DFT results

crystal, symmetry, functional, compression modulus [GPa]
ZnHg3S3Se, R3m, PET-OMAD-S (machine-learned potential), 58
WMn2Si, Fm-3m, DFT-PBEsol, 299
AuInSn, P2/m, DFT-PBEsol, 64
Cu2ScGaSe4, I-42m, N12, 63
Sr2RhAl, R3m, DFT-PBEsol, 27
GaAl2P2Sb, I-4m2, DFT-PBEsol, 72
KTlPb2Br6, R3, DFT-PBEsol, 20
WPdPt, Cmcm, DFT-PBEsol, 298